Computed values

Calculations on Fe substituting for Si in 4H-silicon carbide (4H polytype, charge +2, spin 1, on the hexagonal site of Si, about C3v symmetry) with PBEsol on HSE06 geometries (remark: may be spin-contaminated) yield a total spin population on the C atoms of 0.00 electrons, a total spin population on the Fe atoms of 1.80 electrons and a total spin population on the Si atoms of 0.20 electrons. Calculations on Cu on C's site in C (Fd-3m) (charge -1, spin 1, about C2v symmetry) with DD-PBE0 on HSE06 geometries yield a total spin population on the C atoms of 1.41 electrons and a total spin population on the Cu atoms of 0.59 electrons.